## cubic MgSc2Ir intermetallic (Fm-3m, #225), (110)-oriented surface, 9.4-Å-thick slab
v2-sregTM results
computed band gap: 0.00 eV

## tetragonal La4YGa5 intermetallic (P4/mmm, #123), (101)-oriented surface, 14.4-Å-thick slab
r2SCAN+SOC results
work function: 3.28 eV

## Mg2CdZnO4 (Cm), neutral H interstitial, 32-atom cell, from the pure elements
HSE06 results
remark: doubtful: it includes the strain energy of another functional's geometry
formation energy: 1.34 eV

## monoclinic Cs2Cd2SPo2 (C2/m, #12), neutral Cd-site vacancy, calculated in a cell of 28 atoms
PBEsol+D3(BJ) results
remark: doubtful: the moment doesn't fit the electron count, so bands are partly filled on this k-mesh
net spin moment of the cell: 0.666 μB
largest spin moment on one atom: 0.187 μB

## orthorhombic BaCuGa2 intermetallic (Cmcm, #63), (001)-oriented surface, 7.1-Å-thick slab
PBEsol results
work function: 3.44 eV

## hexagonal Au5Cu intermetallic (P-62m, #189), (10-10)-oriented surface, 17.0-Å-thick slab
HSEsol results
work function: 5.01 eV

## tetragonal BaCa4Zn intermetallic (P4/mmm, #123), (110)-oriented surface, 8.1-Å-thick slab
LDA results
remark: doubtful
density of states within about 0.2 eV of the Fermi level: 1.257 states/eV per atom

## 2H-molybdenum diselenide (P63/mmc, #194), substitutional Ir impurity at the Mo site, substitution level 1/8
rVV10 results
computed widest gap near the Fermi level: 0.218 eV
computed gap between filled and empty levels: 0.000 eV
experiment: undoped MoSe2 (2H, P63/mmc): band gap 1.1 eV (indirect)

## rhombohedral lanthanum nickel zinc oxide La2NiZnO6(11-20) slab (R-3, #148), 8.2-Å-thick slab
LDA results
remark: doubtful: it includes the strain energy of another functional's geometry
surface energy: 1.44 J/m²

## monoclinic LAO (LaAlO3) (C2/c, #15), (001)-oriented surface, 11.3-Å-thick slab
HSE06 results
computed smallest direct gap: 4.606 eV
experiment: bulk LaAlO3 (perovskite, R-3c): band gap 5.6 eV

## LaP2 (Cc), Sm substituting for La (site 2 of 4), 1 in 8
DD-PBE0 results
computed gap between filled and empty levels: 0.320 eV
net spin moment of the cell: 5 μB
largest spin moment on one atom: 5.304 μB

## monoclinic Co2Ag2Cu3 intermetallic (C2/m, #12)
r2SCAN-L results
density of states within about 0.2 eV of the Fermi level: 0.663 states/eV per atom
spin polarisation near the Fermi level: -56.57 %
largest spin moment on one atom: 1.695 μB

## tetragonal dizirconium silicide (Zr2Si) (I4/mcm, #140), substitutional Na impurity at the Si site, substitution level 1/8
HSE06 results
density of states within about 0.4 eV of the Fermi level: 0.424 states/eV per atom

## Rb2CaMgSb2 (P-4m2), neutral Sb vacancy, 24-atom cell
r2SCAN results
computed gap between filled and empty levels: 0.000 eV

## trigonal cesium potassium bromide CsK2Br3 (P-3m1, #164), neutral Br-site vacancy (next to 3 Cs and 3 K), calculated in a cell of 24 atoms
evGW0@r2SCAN results
computed widest gap near the Fermi level: 4.264 eV
computed gap between filled and empty levels: 2.007 eV

## Ti2Se (C2/m), (110) surface, 9.8 Å film
r2SCAN results
work function: 3.47 eV

## Sr4MoVO8 (Cmmm), neutral Sr interstitial, 28-atom cell
r2SCAN results
largest shift of a host atom: 0.427 Å

## MgZnO2 (Pna21), (100) surface, 11.3 Å film
PBEsol results
electron affinity: 3.70 eV

## trigonal CaMgPt2Al2 intermetallic (P-3m1, #164)
BEEF-vdW results
remark: doubtful
density of states within about 0.4 eV of the Fermi level: 0.383 states/eV per atom

## tetragonal VIrRh2 intermetallic (P4/mmm, #123)
SCAN results
density of states within about 0.4 eV of the Fermi level: 0.595 states/eV per atom

## monoclinic niobium cobalt telluride NbCo2Te3 (P21/m, #11), 2D sheet, 2-layer stack
HSEsol results
computed band gap: 0.00 eV

## triclinic ordered Mg2In2.5Ga0.5(001) slab (P-1, #2), 13.5-Å-thick slab
r2SCAN+D3(BJ)-ATM results
surface energy: 0.75 J/m²

## monoclinic MgZn3S2Se2 (Pm, #6)
HSE06 results
remark: doubtful: it includes the strain energy of another functional's geometry
formation energy: -1.02 eV per atom

## tetragonal Nb3IrPt2 intermetallic (P4/mmm, #123), (110)-oriented surface, 7.9-Å-thick slab
PBEsol results
surface energy: 2.86 J/m²

## monoclinic Pd4CuSn intermetallic (C2/m, #12)
r2SCAN results
shortest distance between two atoms: 2.700 Å

## monoclinic Sn2Si5C6Ge (Cm, #8), substitutional Ga impurity at the Si site (site 2 of 5), Ga doping level: 6.67%
r2SCAN+rVV10+SOC results
density of states within about 0.4 eV of the Fermi level: 0.076 states/eV per atom

## orthorhombic Sr3Mg2Au3Sn intermetallic (Amm2, #38), (010)-oriented surface, 6.7-Å-thick slab
r2SCAN+SOC results
remark: doubtful: it includes the strain energy of another functional's geometry
surface energy: 0.83 J/m²

## orthorhombic Hf6CoPd2 intermetallic (Amm2, #38), (010)-oriented surface, 20.6-Å-thick slab
HSEsol results
computed band gap: 0.00 eV

## orthorhombic BeB2C2 (Pmmn, #59), substitutional Hg impurity at the B site (site 3 of 3), substitution level 1/16
MACE-MPA-0 (machine-learned potential) results
substitution energy: 6.19 eV

## trigonal sodium hexafluorotitanate (Na2TiF6) (P-31m, #162), neutral interstitial Li atom, calculated in a cell of 27 atoms
LDA results
net spin moment of the cell: 1 μB
largest spin moment on one atom: 0.279 μB

## trigonal YScPd2Ga2 intermetallic (P-3m1, #164), (11-20)-oriented surface, 6.6-Å-thick slab
WC results
remark: doubtful: it includes the strain energy of another functional's geometry
surface energy: 1.70 J/m²

## monoclinic calcium yttrium silver sulfide CaYAgS3 (C2/m, #12), substitutional Bi impurity at the S site (next to 4 Ag and 2 Y), substitution level 1/18
LDA results
remark: doubtful: it includes the strain energy of another functional's geometry
substitution energy: 2.90 eV